formula; space group; case; method; remark; result
elementary step CHOH* → COH* + H* on the Al/Cu-terminated θ-CuAl2(101) surface; -; -; r2SCAN+rVV10//rev-vdW-DF2; the same calculation in rev-vdW-DF2 missed its lab check; barrier height from the adsorbed reactant to the transition state 1.39 eV
the gas-phase abstraction Pt(CH3)2(cod) + O → Pt(cyclo[CH2CH2CHCHCH2CHCHCH])(CH3)2 + OH; -; cod: 1,5-cyclooctadiene; ωB97X-D3(BJ); -; "ΔS‡(298 K, 1 bar) from separated reactants on the triplet surface -124.3 J/(mol K); zero-point vibrational energy (ZPVE) contribution to the enthalpy of activation from the isolated reactants on the triplet surface -10.3 kJ/mol"
β-Si3N4(0001) with NH2 and NH coverages of 6.0 and 6.0 nm⁻²; -; "band of the antisymmetric Si-C stretch of CH3 bonded to Si (mixed with the rock of CH3 bonded to Si; skeletal bend at Si bonded to two C, Cl and N; one mode per cell) at the reacting site after the step N-H* + SiMe3Cl → N-SiMe2Cl* + CH4, 1.5 nm² cell"; GGA-PBEsol; "not checked against measurements; the product may have lower forms"; out-of-plane IR intensity per cell 3.5 km/mol
rhombohedral LaAlO3; R-3c; Cu on Al's site, net spin 1 μB at charge +1 and 2 μB at charge 0; HISS; such values missed their lab check; "vertical transition energy for radiative electron capture, initial charge state +1 4.76 eV; vertical hole photoionization energy of the defect in charge state +1 1.40 eV"
amorphous In-Ga oxide (In:Ga = 1:5); -; "Ga atom (with a share of the trapped electrons; neighbours O at 1.81, 1.89 and 1.91 Å; nearest metal In at 2.48 Å; 2.23 Å from the defect) at an O vacancy holding one H (charge -1; as H on metal; the missing O was bonded to 1 In and 2 Ga; nearest metals In at 1.8 Å, Ga at 2.0 Å, Ga at 2.2 Å, Ga at 3.3 Å and Ga at 3.5 Å)"; LAK on r2SCAN geometries; "such values missed their lab check; a learned potential made the glass; metals trap two of the electrons, and in HSE06 such forms are almost never as stable as charge +1"; "⁷¹Ga quadrupolar coupling constant C_Q -25.5 MHz; ηQ 0.17"
A-La2O3; -; substitutional nitrogen impurity at the oxygen site, net spin 0 μB at charge +7 and 1 μB at charge +6, in a metastable form at charge +7; r2SCAN meta-GGA; "it has rearranged away from the named sites; one charge is never the lowest (negative U); an unsure charge correction; one charge would lose its carrier to a band; such values missed their lab check"; "accepting-mode phonon energy ħΩ for charge state +7, along the +7/+6 configuration coordinate 28 meV; relaxation energy in charge state +6, from the equilibrium geometry of charge state +7 1.40 eV; Huang–Rhys factor in charge state +6, starting from the geometry of charge state +7 37; accepting-mode phonon energy ħΩ for charge state +6, along the +7/+6 configuration coordinate 34 meV; 0 K emission peak width (FWHM) for capture of a CBM electron by the +7 charge state 0.51 eV"
vapor-phase ligand metathesis of YCl3 with AlI3 giving YCl2I and AlClI2; -; -; PBE0-D3(BJ)//ωB97X-D3(BJ); not checked against measurements; ΔH of reaction at 298 K -0.2 kJ/mol
low-cristobalite SiO2(101) with 4.9 F per nm²; -; ligand transfer F* + BF2Cl → Cl* + BF3, which hands Cl to a top Si atom (originally bonded to 3 O and 1 F), 1.63 nm² cell; ωB97M-V//r2SCAN+rVV10 with a CCSD(T) cluster correction; r2SCAN+rVV10 missed its lab check on barriers; "ΔE‡ relative to the adsorbed state 1.47 eV; transition state energy with respect to the separated reactants 1.17 eV; backward barrier from the adsorbed product state 1.54 eV; overall activation energy with desorption included, taken as the largest climb from any state to a later one 1.47 eV"